[r2SCAN] Pd₆Ag₃Sn [#12]: volume = 16.0 Å³/atom